| Formula | Space group | Case | Functional | Remark | Result |
|---|---|---|---|---|---|
| amorphous InGaZnO4 (cooled at 3 K/ps) | - | In atom (bonded to 6 O; to 7 O without the defect; 2.24 Å from the defect) at an O vacancy (charge +2; the missing O was bonded to 3 In and 1 Zn; nearest metals In at 2.2 Å, In at 2.3 Å, In at 2.6 Å, Zn at 2.7 Å and Ga at 3.1 Å) | LAK on r2SCAN geometries | such values missed their lab check, which had only other elements; a learned potential made the glass | C_Q(¹¹⁵In) 146 MHz |
| the reaction cyclo[CH(SiCl2)CHCHCHCH]* → (Cp)* + SiCl2* on Si-terminated C54-TiSi2(111) | - | - | harmonic transition-state theory on RPBE//rev-vdW-DF2 | - | log10(k$_f$/s⁻¹) at 200 °C 7.5; log10(k$_f$/s⁻¹) at 300 °C 8.4; log10(k$_f$/s⁻¹) at 400 °C 9.0 |
| fluorinated monoclinic HfO2(001), with 7.6 bridging F per nm² | - | etch step *HfF2 + *O + HF(g) + H2O(g) → *HfF2-F + *O-H + H2O(g) (HF splitting its H-F bond over HfF2 and O, with H2O as the proton's relay), A = 1.06 nm² per surface cell | r2SCAN+rVV10 | not checked against measurements; no saddle was found; the barrier from the intact adsorbed state is unknown; the surface is metastable, as it has a lower form | transition-state energy relative to the initial state of the path 0.00 eV; overall energy barrier, desorption included (largest energy rise from any state to any later state) 0.67 eV |
| tantalum-doped R3m InGaZnO$_4$ with a dopant concentration of 3.1×10²¹ cm⁻³ (25% of the zinc sites) | - | ordered uncharged dopants of point symmetry m, crystal with separate gallium and zinc layers, r2SCAN-optimized lattice of the undoped material, spin-orbit effects ignored | r2SCAN meta-GGA | not checked against measurements; another form is close in energy, and other methods may prefer it; one dopant per cell can't show mixed charge states | no. of mobile electrons per dopant atom 2 |
| molybdenum film growth reaction Mo(C$_6$H$_6$)$_2$(g) + 3 (CH$_3$)$_3$CNH$_2$(g) → Mo(s) + 3 CH$_3$CN(g) + 9 C$_2$H$_4$(g) | - | - | rev-vdW-DF2 | this method missed its lab check, putting depositions too far uphill | reaction energy (electronic) 9.39 eV; reaction free energy at 200 °C with each gas at 1 bar 1.86 eV; reaction free energy at 300 °C with each gas at 1 bar 0.47 eV; reaction free energy at 400 °C with each gas at 1 bar -0.91 eV |
| TiO$_2$ with a rutile-type crystal structure | - | (111) layer biaxially strained by +0.5%, C2/c space group | HSE06 on r2SCAN+rVV10 geometries | not checked against measurements; its symmetry isn't settled | computed energy gap 3.40 eV |
| amorphous In-Ga-Zn oxide (In:Ga:Zn = 1:3:2) | - | O atom (bonded to 1 In and 3 Zn; 3.03 Å from the defect) at an O vacancy holding two H (charge 0; as two H on metals; the missing O was bonded to 2 In and 1 Ga; nearest metals In at 1.8 Å, Ga at 1.8 Å, In at 2.3 Å, Ga at 3.1 Å and Ga at 3.2 Å) | r2SCAN meta-GGA | not checked against measurements; a learned potential made the glass; with the core hole its sign may differ | initial-state oxygen 1s core-electron binding energy minus its mean value in the film without defects -0.22 eV; initial-state O 1s core-level binding energy shift relative to the same atom in the defect-free structure 0.00 eV |
| α-quartz SiO$_2$ | - | Cd incorporated on the Si sublattice, most favourable atomic arrangement for each defect charge | HSE06 hybrid DFT | the supercell may bias an open shell's anisotropy; it may have changed its form; not checked against measurements | (-1/-2) charge transition level above the VBM at +2% biaxial strain in the (001) plane 3.178 eV |
| the reaction CH3CH2CH2* → CH3CH2CH* + H* on Si-terminated PtSi(011) (axes b < a < c) | - | - | r2SCAN+rVV10//rev-vdW-DF2 | the same calculation in rev-vdW-DF2 missed its lab check; the barrier may be too low, as DFT didn't follow the whole path | forward activation barrier from the adsorbed reactant 1.82 eV |
| Be-doped rock-salt MgO (2 Be replacing Mg in 16 formula units) | - | disorder modeled by one quasirandom supercell at zero stress | DFT (PBEsol) | not checked against measurements | total energy referenced to 0.875 NaCl-type MgO plus 0.125 wurtzite-type BeO 176.8 meV per formula unit |
| LaF3(0001) | - | ligand transfer F* + Sn(acac)2 → acac* + SnF(acac), which hands acac to a top La atom (originally bonded to 9 F), 1.33 nm² cell | ωB97M-V//r2SCAN+rVV10 | r2SCAN+rVV10 missed its lab check on barriers; a higher saddle may lie on the way; a lower path may exist; the saddle covers only a later part of the step; the saddle covers only part of the step | barrier for the reverse step, starting from the adsorbed products 0.30 eV |
| wurtzite GaN | P6$_3$mc | Cd incorporated on the Ga sublattice, most favourable atomic arrangement for each defect charge | r2SCAN meta-GGA | not checked against measurements | relaxation volume in charge state -1 with the Fermi level at the valence band maximum 8.5 Å3; relaxation volume in charge state -1 with the Fermi level at the conduction band minimum 2.8 Å3; strain derivative of the defect formation energy, dE_f/dε, for biaxial tension in the (001) plane, q = -1, E$_F$ at the VBM -134 meV/%; formation energy strain slope, uniaxial tension ∥ [100], q = -1, E$_F$ − E$_{VBM}$ = 0 -45 meV/% |
| chlorinated α-Al$_2$O$_3$(0001) (terminal Cl: 5.1 nm⁻², bridging OH: 5.1 nm⁻²) | - | etch step *AlCl + HCl(g) → *AlCl-Cl + H (on 1 Cl) (HCl splitting its H-Cl bond), 1.37 nm² slab model | r2SCAN+rVV10 | - | Al-Cl distance at the transition state (a bond that the reaction forms) 2.38 Å; scissile Cl–H bond length in the transition structure 1.50 Å; lower limit of the transition-state imaginary vibrational frequency 225 cm^-1 |
| Σ37 (610)[001] symmetric tilt grain boundary in CsCl-type IrAl | - | - | r2SCAN meta-GGA | - | minimum Al–Al separation 2.61 Å; nearest-neighbour Al–Ir spacing (minimum) 2.46 Å; minimum Ir–Ir separation 2.61 Å |
| the first transition state in the aqueous cleavage of the Si-O bond of Si(OH)3-OSi(OH)3 (a cluster model of SiO2) by HF with acetic acid | - | 3 further explicit waters, etchant at 1 mol/L, its parts already together, associative path; at this point: Si-F forms | B3LYP-D4/C-PCM | - | Si-O bond distance (bond to the leaving group) 1.634 Å; abs(ν$_{imag}$) 195 cm^-1; Si-F distance (forming bond) 2.269 Å; angle θ between the incipient bond and the bond to the leaving group (LG) 85 degrees |
| amorphous indium zinc oxide with an atomic In:Zn ratio of 1:3 | - | Zn atom (bonded to 4 O; 3.12 Å from the defect) at an O vacancy holding one H (charge +1; as H on metal; the missing O was bonded to 2 In and 2 Zn; nearest metals In at 2.1 Å, Zn at 2.2 Å, In at 2.5 Å, Zn at 2.7 Å and Zn at 2.7 Å) | LAK on r2SCAN geometries | such values missed their lab check; a learned potential made the glass; the sign means little, as η is near 1 | ⁶⁷Zn NMR quadrupolar coupling parameter C_Q 19.7 MHz |
| gas-phase dissociative electron attachment e⁻ + GeMe3Et → GeMe3⁻ + C2H5 | - | - | PBE0-D3(BJ)//ωB97X-D3(BJ) | not checked against measurements | thermodynamic threshold (T = 0 K) 2.05 eV |
| the gas-phase ion-pair formation e⁻ + SiMe2(vinyl) → SiMe(vinyl)⁺ + CH3⁻ + e⁻ | - | - | ωB97M-V//ωB97X-D3(BJ) | not checked against measurements | thermodynamic threshold (T = 0 K) 10.18 eV |
| Mo(PF$_3$)$_5$(ads) → Mo(PF$_3$)$_4$(ads) + PF$_3$(ads) on Mo$_3$Si(110) with Si termination | - | - | rev-vdW-DF2 | this method puts whole depositions too far uphill; a ligand is bound by another atom than usual | reaction energy relative to isolated adsorbed species, without coadsorbate interactions -1.78 eV |
| O-adsorbed Cu(111) (θ = 27.3 O/nm², initially adsorbate-free surface) | - | A = 0.66 nm² per surface cell | rev-vdW-DF2//r2SCAN+rVV10 | a rebuilt layer, which a real surface needn't reach; its electronic state is in doubt; r2SCAN+rVV10 missed its lab check on level shifts | E$_{vac}$ − E$_F$ 5.68 eV; shift in work function (ΔΦ) caused by the surface modification 0.62 eV |
| interstitial fluorine at an asymmetric 70° grain boundary in hexagonal close-packed ruthenium, boundary planes (10 $\bar{6}$ $\bar{4}$ 1)/(8 $\bar{6}$ $\bar{2}$ $\bar{9}$) | - | position 72 in the MLIP stability order of 79 sites (most stable = 1), coverage of 0.99 solute atoms per nm² | DFT (PBEsol) | not checked against measurements; it moved off that site as it relaxed | E$_{seg}$ relative to the most stable site in bulk Ru (negative if bound) -1.75 eV |
| TaC | Fm-3m | Ag migration by the vacancy mechanism, on Ta's site, paired with a vacancy of Ta | r2SCAN meta-GGA | - | QTAIM charge of Ag in the ground-state configuration 0.49 e; μ(Ag) in the lowest-energy state 0.0 Bohr magnetons; ΔV$_{rel}$ (ground state) 1.5 Å3; d$_{min}$(Ag-C) in the lowest-energy configuration 2.32 Å |
| Si(100)-(2×1) passivated with one H per dimer atom (two per dimer) | - | etch step Cl(g) → Cl (on its neighbour Si), with none of the surface's bonds parted (the first reaction of Cl• near the Si-Si back bond of (*Si)2SiCl2; once the site has reacted with 1 HCl), A = 1.18 nm² per surface cell | rev-vdW-DF2//r2SCAN+rVV10 | not checked against measurements; a structure isn't fully relaxed; its electronic state is in doubt; without the halogen atom's spin-orbit coupling | reaction energy relative to the separated reactants -1.61 eV |
| protolytic elimination of HF from InF$_3$ + HCOOH to form In(HCOO)F$_2$ in the gas phase | - | - | CCSD(T)//ωB97X-D3(BJ) | - | enthalpy change of the reaction at 298 K -74.5 kJ/mol |